Calculated properties

Crystal; Case; Theory; Remark; Log10 of the reaction probability per collision from the gas (300 °C, if the layer doesn't block it)
MoF6* → MoF5* + F* on Mo(110) precovered with 5.3 NH/nm²; slab cell with a surface area of 1.12 nm²; harmonic transition-state theory on rev-vdW-DF2; "this method missed its lab check on clean surfaces' barriers; the layer rearranges into a higher form than its reference, and a lower one may exist; any barrier to entering the layer is left out; DFT didn't follow the whole path; the saddle is mainly another motion than the bond's breaking; may be too fast, as any rise to the separated fragments isn't counted"; 0.0